Simulation summary

| Crystal | Symmetry | System | Theory | Result |
|---|---|---|---|---|
| rubidium metasilicate | Cmce | - | DFT-r2SCAN | magnetic moment 0.00 μ_B/atom |
| Al₃Ti₂Sc | Cmmm | (151) surface plane | DFT-PBEsol | work function Φ 3.94 eV |